We ran DFT (r2SCAN) on an AlCa2NiO5(110) slab in Ima2 and found that its non-dissociative H2 adsorption energy with the r2SCAN functional is -0.12 eV. We ran DFT (r2SCAN) on O26Si4Sr3Ta6 in P-62m and found that its shear modulus is 77 GPa and its E-modulus is 182 GPa. When an O self-interstitial (O_i) in IrOY3 in Cmcm is calculated with DFT (r2SCAN), the E_b of one added O atom is 5.59 eV, the effective volume of one added oxygen atom is 8.2 Å^3 and the O-induced change in net cell magnetic moment (one atom added) is 0.00 μB. When AgCuZnSnSe4 in I-4 is calculated with the study of doping limits (r2SCAN+rVV10, against HSE06's band edges), the p-type pinning level E_pin − E_VBM is 0.17 eV and the n-type doping limit below the conduction band minimum is 0.29 eV. We ran r2SCAN+rVV10 on Cu3SbTe3 in R-3 and found that its mass density is 6.82 g/cm³, its formation energy with respect to competing phases is 82 meV per atom and its E_coh is 3.25 eV atom⁻¹. When a GaNiZn(312) slab in P4_2/mmc (treated as non-magnetic) is calculated with DFT (r2SCAN), the surface energy is 1.49 J/m2. When Al15As4FeSb12 in R3m is calculated with r2SCAN+rVV10, the total magnetic moment per atom is 0.00 μ_B/atom. When Ag2CdS2Se2Sn in C2 is calculated with the study of doping limits (r2SCAN+rVV10, against HSE06's band edges), the n-type doping limit below the conduction band minimum is 0.05 eV and the p-type pinning level E_pin − E_VBM is 0.36 eV. We ran DFT (r2SCAN) on LaO9Sb3 in Cmcm and found that its mass density is 6.25 g/cm³, its formation energy with respect to competing phases is -60 meV per atom and its E_coh is 4.87 eV atom⁻¹. We ran DFT (r2SCAN) on La5Al2 in Ibam and found that its heat of formation is -0.25 eV atom⁻¹. When MgFeGaO4 in P4122 is calculated with hybrid DFT (HSE06), the calculated smallest direct band-gap energy E_g,dir is 3.39 eV. When YTa(PO4)2(SeO4) in Cc is calculated with DFT (r2SCAN), the average volume per atom is 15.9 Å3/atom. When interstitial Cl in UZrC2 in R-3m is calculated with DFT (r2SCAN) (remark: with one C atom pushed out of its site, with the framework broken), the E_b of one added Cl atom is -0.65 eV. We ran DFT (PBEsol) on the (001) surface of SrZrO3 in Pnma and found that its surface energy is 1.22 J/m2. We ran r2SCAN+rVV10 on Bi3Sc4 in I-43d and found that its surface energy for the energetically favored orientation and termination is 0.83 J/m2 and its work function Φ for the most stable facet and termination is 3.88 eV. When CaCuSe3Y in Cmcm is calculated with hybrid DFT (HSE06), the calculated electronic band gap is 1.82 eV.